Relaxed structures from a DFT study of Cd on Ga's site next to O on P's site in GaP (F-43m)

They can include metastable forms and reference structures, such as a clean host or a free molecule. Learned potentials proposed many of the starting structures, and made any amorphous part.

A periodic cell (CdGa127OP127), relaxed in HSE06:
256
Lattice="-10.93 10.93 10.93 10.93 -10.93 10.93 10.93 10.93 -10.93" pbc="T T T"
Ga 11.12 8.291 -8.291
P 9.636 9.577 -6.905
P 6.845 6.844 -6.844
P 12.327 6.849 -6.849
P 6.809 12.299 -6.805
Ga 5.477 5.473 -5.473
Ga 10.931 5.483 -5.483
Ga 8.246 8.203 -5.513
Ga 5.452 10.933 -5.451
P 6.839 4.105 -4.105
P 12.296 4.111 -4.111
P 4.108 6.836 -4.106
P 9.573 6.84 -4.108
P 6.86 9.563 -4.128
P 4.09 12.3 -4.085
Ga 5.485 8.2 -2.75
Ga 5.47 2.738 -2.739
Ga 10.929 2.739 -2.739
Ga 16.403 2.725 -2.725
Ga 2.739 5.468 -2.737
Ga 8.204 5.471 -2.74
Ga 13.662 5.46 -2.727
Ga 10.934 8.2 -2.731
Ga 2.729 10.929 -2.727
Ga 8.198 10.931 -2.737
Ga 5.459 13.67 -2.726
Ga 2.726 16.443 -2.684
P 1.46 1.42 -1.42
P 6.827 1.366 -1.366
P 12.297 1.372 -1.372
P 17.771 1.361 -1.361
P 4.125 4.121 -1.369
P 9.562 4.101 -1.368
P 15.031 4.096 -1.365
P 1.368 6.829 -1.367
P 6.845 6.84 -1.371
P 12.295 6.831 -1.364
P 4.109 9.561 -1.376
P 9.566 9.567 -1.367
P 1.363 12.297 -1.364
P 6.829 12.298 -1.368
P 4.09 15.038 -1.357
P 1.353 17.835 -1.294
Cd 0.007 -0.007 0.007
Ga 5.461 0.002 -0.002
Ga 10.932 0.004 -0.004
Ga 16.399 -0.001 0.001
Ga 8.193 2.731 -0.001
Ga 13.664 2.732 0.001
Ga 2.752 2.755 -0.022
Ga 0.001 5.46 0.001
Ga 5.479 5.477 -0.003
Ga 10.928 5.464 0.002
Ga 2.737 8.196 -0.006
Ga 8.203 8.201 0.001
Ga 5.466 10.928 -0.002
Ga 2.729 13.661 0.004
P 6.828 -1.368 1.368
P 12.299 -1.362 1.362
P 17.769 -1.365 1.365
P 4.025 1.294 1.353
P 9.563 1.364 1.363
P 15.03 1.367 1.368
P 1.365 4.091 1.365
P 6.802 4.069 1.367
P 12.296 4.098 1.367
P -1.368 6.829 1.368
P 4.099 6.83 1.364
P 9.554 6.821 1.369
P 1.362 9.56 1.362
P 6.832 9.563 1.366
P -1.364 12.297 1.363
P 4.099 12.294 1.365
P 1.368 15.032 1.368
P -1.294 17.835 1.353
P -1.42 1.42 1.46
O 1.579 -1.579 1.579
Ga 2.639 -0.19 2.639
Ga 5.485 -2.746 2.746
Ga 10.933 -2.728 2.728
Ga 16.397 -2.724 2.724
Ga 8.199 -0.004 2.729
Ga 13.664 0.005 2.737
Ga 5.416 2.684 2.726
Ga 10.931 2.726 2.729
Ga 16.392 2.737 2.739
Ga 8.18 5.445 2.73
Ga -2.737 5.468 2.739
Ga 2.724 5.462 2.724
Ga 13.661 5.467 2.734
Ga -0.006 8.196 2.737
Ga 5.463 8.196 2.731
Ga 10.924 8.193 2.734
Ga -2.727 10.929 2.729
Ga 2.728 10.927 2.728
Ga 8.198 10.928 2.734
Ga 0.004 13.661 2.729
Ga 5.47 13.656 2.732
Ga -2.684 16.443 2.726
Ga 2.746 16.375 2.746
Ga 19.105 0.022 2.752
Ga -0.022 2.755 2.752
P 1.353 1.294 4.025
P 6.843 -4.108 4.108
P 12.297 -4.094 4.094
P 4.08 -1.397 4.081
P 9.566 -1.366 4.099
P 15.029 -1.364 4.1
P 6.821 1.356 4.09
P 12.299 1.376 4.109
P -1.369 4.121 4.125
P 4.086 4.085 4.086
P 9.559 4.085 4.09
P 15.024 4.105 4.108
P -4.106 6.836 4.108
P 1.364 6.83 4.1
P 6.824 6.822 4.094
P 12.294 6.83 4.099
P -1.376 9.561 4.109
P 4.094 9.563 4.094
P 9.562 9.562 4.1
P -4.085 12.3 4.09
P 1.365 12.294 4.099
P 6.834 12.294 4.101
P -1.357 15.038 4.09
P 4.108 15.016 4.108
Ga 5.447 -0.001 5.447
Ga 2.726 2.684 5.417
Ga 5.473 -5.473 5.473
Ga 10.933 -5.459 5.459
Ga 2.746 -2.746 5.485
Ga 8.203 -2.733 5.47
Ga 13.664 -2.731 5.463
Ga -0.002 0.002 5.461
Ga 10.932 0.002 5.466
Ga -2.739 2.738 5.47
Ga 8.19 2.726 5.459
Ga 13.66 2.75 5.485
Ga -5.473 5.473 5.477
Ga -0.003 5.477 5.479
Ga 5.457 5.453 5.457
Ga 10.927 5.451 5.453
Ga -2.75 8.2 5.485
Ga 2.731 8.196 5.463
Ga 8.193 8.191 5.462
Ga -5.451 10.933 5.453
Ga -0.002 10.928 5.466
Ga 5.459 10.927 5.459
Ga -2.726 13.67 5.459
Ga 2.732 13.656 5.47
P 6.837 -6.837 6.837
P 12.301 -6.82 6.82
P 4.108 -4.108 6.843
P 9.565 -4.101 6.834
P 1.368 -1.368 6.828
P 6.819 -1.366 6.819
P 12.296 -1.367 6.832
P -1.367 1.366 6.827
P 4.09 1.357 6.822
P 9.561 1.368 6.829
P -4.105 4.105 6.84
P 1.367 4.069 6.802
P 6.825 4.09 6.825
P -6.844 6.844 6.845
P -1.371 6.84 6.845
P 4.094 6.822 6.824
P 9.561 6.804 6.809
P 1.366 9.563 6.832
P 6.82 9.559 6.82
P -6.805 12.299 6.809
P -1.368 12.298 6.829
P 4.101 12.294 6.834
P 12.297 4.128 6.861
P -4.128 9.563 6.86
Ga 10.95 -8.197 8.197
Ga 8.205 -5.473 8.205
Ga 5.47 -2.733 8.203
Ga 10.931 -2.734 8.198
Ga 2.729 -0.004 8.199
Ga 8.191 0.001 8.191
Ga -0.001 2.731 8.193
Ga 5.459 2.726 8.19
Ga 10.929 2.737 8.199
Ga 2.73 5.445 8.18
Ga -2.74 5.471 8.204
Ga 8.191 5.46 8.191
Ga -5.514 8.203 8.246
Ga 0.001 8.201 8.203
Ga 5.462 8.191 8.193
Ga 10.908 8.178 8.175
Ga -2.737 10.931 8.199
Ga 2.734 10.928 8.198
Ga 8.197 10.909 8.197
P 9.51 9.469 9.51
P 9.568 -6.841 9.569
P 6.834 -4.101 9.565
P 4.099 -1.366 9.566
P 9.558 -1.367 9.558
P 1.363 1.364 9.563
P 6.829 1.368 9.562
P -1.369 4.101 9.562
P 4.09 4.085 9.559
P 9.563 4.103 9.564
P -4.109 6.84 9.573
P 1.369 6.821 9.554
P 6.809 6.804 9.561
P -6.905 9.577 9.636
P -1.367 9.567 9.566
P 4.1 9.562 9.563
Ga 5.459 -5.459 10.933
Ga 2.728 -2.728 10.933
Ga 8.198 -2.734 10.931
Ga -0.004 0.004 10.932
Ga 5.466 0.002 10.932
Ga 10.926 -0.002 10.926
Ga -2.739 2.739 10.929
Ga 2.729 2.726 10.931
Ga 8.198 2.737 10.929
Ga -5.483 5.483 10.931
Ga 0.002 5.464 10.928
Ga 5.452 5.451 10.927
Ga 10.928 5.469 10.928
Ga -2.731 8.2 10.934
Ga 2.734 8.193 10.924
Ga 8.175 8.178 10.908
Ga 8.197 -8.197 10.951
Ga -8.291 8.291 11.12
P 6.82 -6.82 12.301
P 4.094 -4.094 12.297
P 1.362 -1.362 12.299
P 6.832 -1.367 12.297
P -1.372 1.372 12.297
P 4.109 1.376 12.299
P -4.111 4.111 12.296
P 1.366 4.098 12.296
P 6.86 4.128 12.297
P -6.85 6.849 12.327
P -1.364 6.831 12.295
P 4.099 6.83 12.294
Ga 5.463 -2.731 13.664
Ga 2.737 0.005 13.664
Ga 0.001 2.732 13.664
Ga 5.485 2.75 13.66
Ga -2.727 5.46 13.662
Ga 2.734 5.467 13.661
P 4.099 -1.364 15.029
P 1.368 1.367 15.03
P -1.365 4.096 15.031
P 4.108 4.105 15.024
Ga 2.724 -2.724 16.398
Ga 0.001 -0.001 16.4
Ga -2.725 2.725 16.403
Ga 2.739 2.737 16.392
P 1.365 -1.365 17.769
P -1.362 1.361 17.771
Ga 2.752 0.022 19.105

A periodic cell (CdGa127OP127, charge -2), relaxed in HSE06:
256
Lattice="-10.93 10.93 10.93 10.93 -10.93 10.93 10.93 10.93 -10.93" pbc="T T T"
Ga 10.929 8.2 -8.198
P 6.837 6.828 -6.826
P 12.298 6.841 -6.828
P 9.554 9.571 -6.84
Ga 10.938 5.472 -5.453
Ga 8.198 8.203 -5.465
Ga 10.923 10.934 -5.473
Ga 8.165 13.652 -5.497
P 6.846 4.098 -4.088
P 12.317 4.128 -4.093
P 4.1 6.832 -4.102
P 9.561 6.844 -4.096
P 6.83 9.572 -4.099
P 9.547 12.3 -4.115
P 6.817 15.015 -4.108
Ga 5.487 2.726 -2.717
Ga 2.735 5.465 -2.733
Ga 8.174 5.5 -2.722
Ga 13.676 5.504 -2.747
Ga 5.451 8.213 -2.734
Ga 10.931 8.207 -2.73
Ga 8.193 10.936 -2.733
Ga 5.451 13.656 -2.739
Ga 11.031 2.868 -2.559
P 6.86 1.37 -1.363
P 4.104 4.101 -1.368
P 15.022 4.128 -1.387
P 12.292 6.845 -1.362
P 6.81 6.862 -1.36
P 4.086 9.572 -1.364
P 9.56 9.575 -1.365
P 1.367 12.292 -1.365
P 6.823 12.299 -1.365
P 4.093 15.025 -1.365
P 1.367 17.761 -1.364
P 9.507 4.176 -1.333
O 12.083 2.285 -1.153
Ga 13.489 2.868 -0.102
Ga 2.739 2.726 -0.009
Ga 8.223 2.732 0.044
Ga 19.104 2.725 -0.015
Ga 5.461 5.475 0.005
Ga 10.903 5.501 0.026
Ga 16.382 5.472 -0.008
Ga 2.725 8.199 0.005
Ga 8.184 8.22 0.008
Ga 0.003 10.925 0.006
Ga 5.452 10.939 0.006
Ga 2.728 13.662 0.005
Ga 8.192 13.665 0.004
Ga 0.002 16.394 0.006
P 14.906 1.393 1.248
P 9.652 1.364 1.277
P 1.362 4.084 1.35
P 4.11 1.365 1.356
P 20.479 1.36 1.353
P 6.822 4.115 1.368
P 17.741 4.095 1.352
P 12.263 4.176 1.422
P 4.092 6.836 1.37
P 9.544 6.87 1.386
P 1.363 9.561 1.377
P 6.817 9.578 1.376
P -1.353 12.29 1.381
P 4.09 12.3 1.379
P 9.55 12.297 1.379
P 1.368 15.03 1.377
P 6.826 15.028 1.374
P -1.369 17.761 1.372
Ga 2.74 0.005 2.721
Ga 8.275 0.05 2.655
Ga 13.659 -0.021 2.7
Ga 19.103 -0.004 2.717
Ga -0.008 2.719 2.714
Ga 5.476 2.733 2.73
Ga 10.885 2.732 2.706
Ga 16.313 2.714 2.652
Ga 2.728 5.446 2.718
Ga 8.189 5.473 2.74
Ga -0.004 8.193 2.749
Ga 5.455 8.206 2.745
Ga 10.921 8.22 2.746
Ga -2.723 16.385 2.748
Ga 2.739 16.391 2.748
Ga 13.652 5.5 2.755
Ga -2.718 10.926 2.756
Ga 2.727 10.928 2.754
Ga 8.171 10.943 2.758
Ga 0.015 13.655 2.755
Ga 5.46 13.665 2.751
P 4.111 -1.357 4.084
P 9.579 -1.36 4.065
P 15.039 -1.361 4.096
P 1.365 1.365 4.089
P 6.86 1.36 4.069
P 12.292 1.37 4.07
P 17.714 1.372 4.054
P -1.38 4.077 4.075
P 4.099 4.09 4.093
P 9.562 4.115 4.107
P 15.017 4.098 4.083
P 1.362 6.794 4.077
P 6.823 6.836 4.106
P 12.29 6.862 4.12
P -1.355 9.569 4.125
P 4.09 9.558 4.113
P 9.554 9.578 4.112
P -4.054 12.302 4.145
P 1.368 12.291 4.126
P 6.792 12.287 4.137
P -1.353 15.025 4.119
P 4.089 15.017 4.125
Ga 8.215 -2.718 5.439
Ga 13.664 -2.734 5.448
Ga 5.486 0.011 5.443
Ga 10.938 0.001 5.437
Ga 13.647 2.726 5.443
Ga -0.01 5.435 5.442
Ga 5.468 -5.461 5.462
Ga 2.74 -2.713 5.453
Ga 16.393 -0.002 5.457
Ga 2.732 2.73 5.462
Ga 8.199 2.733 5.454
Ga 5.461 5.457 5.468
Ga 10.924 5.475 5.469
Ga 16.388 5.456 5.453
Ga -2.732 8.188 5.467
Ga 2.718 8.166 5.454
Ga 8.185 8.206 5.474
Ga -5.458 10.928 5.467
Ga 0.034 10.908 5.528
Ga 5.387 10.943 5.542
Ga -2.652 13.644 5.546
Ga 2.749 13.625 5.524
Ga 8.178 13.665 5.469
Ga -5.454 16.386 5.472
P 12.294 -6.834 6.837
P 4.112 -4.068 6.818
P 9.556 -4.101 6.825
P 1.365 -1.356 6.826
P 6.846 -1.357 6.818
P 12.294 -1.37 6.821
P 4.108 1.363 6.821
P 9.573 1.365 6.819
P 15.018 1.364 6.821
P 1.365 4.09 6.827
P 6.837 4.09 6.83
P 12.298 4.101 6.826
P -6.828 6.832 6.829
P -1.38 6.78 6.8
P 4.102 6.813 6.828
P 9.56 6.836 6.838
P 1.393 9.498 6.818
P -4.097 9.569 6.82
P 6.816 9.558 6.84
P -6.822 12.294 6.841
P 9.551 12.3 6.839
P 6.804 15.017 6.841
P 3.972 12.209 6.957
P -1.248 12.323 6.953
Ga -0.027 8.17 8.148
Ga 10.924 -8.198 8.201
Ga 8.181 -5.469 8.19
Ga 5.476 -2.713 8.189
Ga 10.928 -2.735 8.189
Ga 2.735 0.007 8.194
Ga 8.208 0.005 8.189
Ga 13.654 -0.002 8.189
Ga -0.009 2.733 8.191
Ga 5.468 2.73 8.197
Ga 10.938 2.726 8.191
Ga 8.212 5.446 8.201
Ga -2.743 5.45 8.189
Ga 2.725 5.469 8.204
Ga 13.663 5.465 8.194
Ga -5.449 8.196 8.195
Ga 5.476 8.166 8.212
Ga 10.924 8.199 8.204
Ga -8.19 10.928 8.205
Ga -2.701 10.909 8.2
Ga 8.175 10.928 8.203
Ga 5.405 13.625 8.181
Ga 2.429 10.91 8.5
P -1.358 9.533 9.5
P 4.111 9.498 9.537
P 9.553 -6.83 9.562
P 6.828 -4.089 9.562
P 12.293 -4.099 9.562
P 4.103 -1.356 9.564
P 9.567 -1.366 9.562
P 1.365 1.369 9.565
P 6.84 1.365 9.564
P -1.37 4.094 9.565
P 4.102 4.09 9.564
P 9.58 4.084 9.567
P -4.096 6.821 9.565
P 1.368 6.836 9.561
P 6.852 6.794 9.567
P -6.821 9.56 9.566
P 9.553 9.561 9.566
P 6.803 12.291 9.561
Cd 0.447 11.086 10.483
Ga 10.923 -5.466 10.928
Ga 2.73 -2.723 10.929
Ga 8.198 -2.729 10.93
Ga -0.007 0.009 10.936
Ga 5.472 0.004 10.936
Ga 2.739 2.733 10.939
Ga 8.215 2.719 10.938
Ga 5.487 5.435 10.939
Ga -5.464 5.463 10.927
Ga 0.009 5.473 10.92
Ga -8.189 8.195 10.932
Ga -2.693 8.217 10.888
Ga 8.181 8.193 10.933
Ga -5.437 10.931 10.921
Ga 5.401 10.908 10.896
Ga 10.924 10.925 10.926
Ga 2.781 8.17 10.957
P 4.096 -4.086 12.298
P 9.558 -4.099 12.299
P 1.364 -1.355 12.299
P 6.84 -1.358 12.305
P 4.114 1.37 12.312
P 1.365 4.094 12.299
P 6.854 4.077 12.309
P -6.825 6.829 12.303
P -1.357 6.837 12.286
P 4.129 6.78 12.309
P 1.43 9.533 12.287
P -9.563 9.564 12.293
P -4.065 9.57 12.281
P 6.804 9.569 12.285
Ga -5.439 8.212 13.644
Ga 0.041 8.217 13.623
Ga 8.181 -5.475 13.652
Ga 5.465 -2.727 13.661
Ga 2.732 0.006 13.666
Ga -0.004 2.735 13.668
Ga 5.496 2.722 13.694
Ga -2.721 5.476 13.651
Ga 2.74 5.45 13.672
Ga 5.463 8.188 13.661
P 6.826 -4.102 15.023
P 4.098 -1.358 15.029
P 1.364 1.369 15.037
P -1.375 4.098 15.033
P 4.107 4.085 15.043
P -4.093 6.834 15.023
P 1.365 6.821 15.025
Ga 2.734 -2.717 16.408
Ga -0.007 0.009 16.407
Ga 2.738 2.726 16.409
Ga 0.002 5.463 16.393
P 1.363 -1.358 17.773
P 1.364 1.362 20.493

A periodic cell (CdGa127OP127), relaxed in DD-r2SCAN (10.7% exact exchange):
256
Lattice="-10.888 10.888 10.888 10.888 -10.888 10.888 10.888 10.888 -10.888" pbc="T T T"
Ga 11.068 8.258 -8.258
P 9.596 9.542 -6.877
P 6.818 6.817 -6.817
P 12.278 6.825 -6.825
P 6.782 12.251 -6.778
Ga 5.455 5.451 -5.451
Ga 10.889 5.463 -5.463
Ga 8.213 8.171 -5.491
Ga 5.431 10.891 -5.43
P 6.813 4.089 -4.089
P 12.249 4.096 -4.096
P 4.091 6.809 -4.089
P 9.536 6.814 -4.092
P 6.833 9.527 -4.111
P 4.074 12.253 -4.069
Ga 5.448 2.728 -2.728
Ga 10.887 2.729 -2.729
Ga 16.341 2.714 -2.714
Ga 2.728 5.446 -2.726
Ga 8.172 5.45 -2.729
Ga 13.61 5.439 -2.716
Ga 5.463 8.168 -2.739
Ga 10.892 8.169 -2.72
Ga 2.718 10.886 -2.716
Ga 8.167 10.889 -2.726
Ga 5.438 13.617 -2.715
Ga 2.716 16.379 -2.674
P 1.448 1.404 -1.404
P 6.801 1.361 -1.361
P 12.25 1.367 -1.366
P 17.704 1.355 -1.355
P 4.109 4.105 -1.363
P 9.525 4.085 -1.363
P 14.974 4.08 -1.359
P 1.363 6.803 -1.362
P 6.818 6.814 -1.365
P 12.248 6.804 -1.358
P 4.093 9.524 -1.37
P 9.529 9.53 -1.361
P 1.357 12.249 -1.359
P 6.803 12.251 -1.362
P 4.074 14.98 -1.351
P 1.346 17.765 -1.291
Ga 5.441 0.002 -0.001
Ga 10.89 0.004 -0.003
Ga 16.337 -0.001 0.001
Ga 2.739 2.743 -0.024
Ga 8.162 2.721 -0.001
Ga 13.612 2.721 0.002
Ga 0.001 5.439 0.001
Ga 10.886 5.443 0.002
Ga 5.458 5.456 -0.003
Ga 2.726 8.164 -0.005
Ga 8.172 8.169 0.002
Ga 5.445 10.886 -0.002
Ga 2.719 13.608 0.004
Cd 0.059 -0.059 0.06
P 4.01 1.291 1.346
P -1.292 17.765 1.346
P 6.802 -1.363 1.363
P 12.252 -1.358 1.358
P 17.701 -1.36 1.36
P -1.405 1.404 1.449
P 9.527 1.359 1.358
P 14.973 1.362 1.363
P 1.359 4.074 1.36
P 6.776 4.054 1.362
P 12.249 4.082 1.362
P -1.362 6.803 1.363
P 4.083 6.804 1.36
P 9.517 6.795 1.364
P 1.357 9.524 1.358
P 6.805 9.526 1.362
P -1.359 12.249 1.358
P 4.083 12.246 1.361
P 1.362 14.973 1.363
O 1.559 -1.559 1.56
Ga 2.629 -0.181 2.63
Ga 5.463 -2.735 2.735
Ga 10.891 -2.719 2.719
Ga 16.335 -2.713 2.714
Ga 8.168 -0.004 2.72
Ga 13.611 0.005 2.727
Ga 19.033 0.025 2.74
Ga -0.025 2.743 2.74
Ga 5.396 2.675 2.717
Ga 10.889 2.716 2.719
Ga 16.33 2.726 2.729
Ga -2.727 5.446 2.729
Ga 2.713 5.441 2.714
Ga 8.148 5.424 2.72
Ga 13.608 5.446 2.724
Ga -0.006 8.164 2.727
Ga 5.441 8.164 2.721
Ga 10.882 8.162 2.724
Ga -2.717 10.886 2.719
Ga 2.718 10.885 2.719
Ga 8.166 10.886 2.725
Ga 0.004 13.608 2.72
Ga 5.448 13.604 2.723
Ga 2.735 16.312 2.735
Ga -2.675 16.379 2.717
P 1.346 1.291 4.011
P 6.816 -4.092 4.092
P 12.249 -4.08 4.08
P 4.062 -1.391 4.063
P 9.529 -1.361 4.084
P 14.971 -1.359 4.084
P 6.795 1.351 4.074
P 12.252 1.37 4.093
P -1.364 4.105 4.11
P 4.071 4.069 4.071
P 9.523 4.069 4.075
P 14.967 4.089 4.092
P -4.09 6.809 4.092
P 1.359 6.804 4.084
P 6.798 6.796 4.079
P 12.247 6.804 4.084
P -1.371 9.524 4.093
P 4.079 9.526 4.08
P 9.526 9.525 4.085
P 1.36 12.246 4.084
P 6.808 12.247 4.086
P -4.07 12.253 4.075
P -1.352 14.98 4.074
P 4.092 14.959 4.092
Ga 10.891 -5.441 5.441
Ga 8.172 -2.723 5.449
Ga 13.611 -2.721 5.442
Ga -0.002 0.002 5.441
Ga 5.425 -0.001 5.425
Ga 10.89 0.002 5.446
Ga -2.729 2.728 5.449
Ga 2.716 2.674 5.397
Ga 8.158 2.716 5.438
Ga 5.436 5.432 5.437
Ga 10.884 5.43 5.432
Ga 2.72 8.164 5.442
Ga 8.161 8.16 5.442
Ga -5.43 10.891 5.432
Ga -0.002 10.886 5.446
Ga 5.441 10.884 5.441
Ga -2.716 13.617 5.438
Ga 2.722 13.604 5.449
Ga 5.452 -5.452 5.452
Ga 2.735 -2.735 5.464
Ga 13.607 2.739 5.464
Ga -5.452 5.451 5.456
Ga -0.004 5.456 5.458
Ga -2.74 8.168 5.464
P 6.811 -6.811 6.812
P 12.252 -6.799 6.799
P 4.092 -4.092 6.817
P 9.528 -4.086 6.809
P 1.362 -1.363 6.803
P 6.792 -1.361 6.792
P 12.249 -1.362 6.806
P -1.362 1.361 6.802
P 4.074 1.351 6.796
P 9.524 1.363 6.803
P -4.089 4.089 6.814
P 1.361 4.054 6.777
P 6.799 4.075 6.799
P 12.249 4.112 6.834
P -6.817 6.817 6.819
P -1.365 6.814 6.819
P 4.079 6.796 6.799
P 9.524 6.779 6.783
P -4.112 9.527 6.834
P 1.361 9.526 6.806
P 6.798 9.523 6.799
P 4.086 12.247 6.809
P -6.779 12.251 6.783
P -1.363 12.251 6.803
Ga 2.719 5.424 8.149
Ga 10.863 8.149 8.145
Ga 10.908 -8.172 8.173
Ga 8.174 -5.453 8.174
Ga 5.448 -2.723 8.172
Ga 10.889 -2.724 8.167
Ga 2.719 -0.004 8.168
Ga 8.159 0 8.159
Ga -0.001 2.721 8.163
Ga 5.438 2.716 8.159
Ga 10.887 2.726 8.168
Ga -2.73 5.45 8.173
Ga 8.159 5.439 8.16
Ga -5.492 8.171 8.214
Ga 0.001 8.169 8.172
Ga 5.442 8.16 8.162
Ga -2.726 10.889 8.168
Ga 2.724 10.886 8.167
Ga 8.172 10.868 8.173
P 9.532 -6.816 9.533
P 6.808 -4.086 9.529
P 4.083 -1.361 9.53
P 9.521 -1.362 9.522
P 1.357 1.359 9.527
P 6.803 1.363 9.525
P -1.364 4.085 9.526
P 4.074 4.069 9.523
P 9.526 4.086 9.527
P -4.093 6.814 9.537
P 1.364 6.795 9.518
P 6.782 6.779 9.525
P 9.483 9.439 9.484
P -1.361 9.53 9.529
P 4.085 9.525 9.526
P -6.878 9.542 9.597
Ga 8.172 -8.172 10.909
Ga 5.441 -5.441 10.892
Ga 2.718 -2.719 10.892
Ga 8.166 -2.724 10.89
Ga -0.004 0.004 10.891
Ga 5.445 0.002 10.89
Ga 10.884 -0.003 10.885
Ga -2.729 2.729 10.888
Ga 2.718 2.716 10.89
Ga 8.167 2.726 10.888
Ga 0.002 5.443 10.886
Ga 5.431 5.43 10.885
Ga 10.886 5.447 10.887
Ga -5.463 5.463 10.89
Ga 8.145 8.149 10.864
Ga -2.72 8.169 10.893
Ga 2.723 8.162 10.883
Ga -8.259 8.258 11.069
P 6.805 -1.362 12.25
P -4.096 4.096 12.25
P 1.361 4.082 12.25
P 6.833 4.112 12.25
P -1.359 6.804 12.249
P 4.083 6.804 12.248
P 6.798 -6.799 12.253
P 4.079 -4.08 12.25
P 1.357 -1.358 12.252
P -1.367 1.367 12.25
P 4.093 1.37 12.252
P -6.826 6.825 12.279
Ga 5.441 -2.721 13.612
Ga 2.726 0.005 13.612
Ga 0.001 2.721 13.613
Ga 5.463 2.739 13.608
Ga -2.716 5.439 13.611
Ga 2.723 5.446 13.609
P 4.083 -1.359 14.972
P 1.363 1.362 14.973
P -1.36 4.08 14.974
P 4.091 4.089 14.967
Ga 2.713 -2.713 16.335
Ga 0.001 -0.001 16.338
Ga -2.714 2.714 16.341
Ga 2.728 2.726 16.33
P 1.359 -1.36 17.702
P -1.356 1.355 17.704
Ga 2.739 0.025 19.033
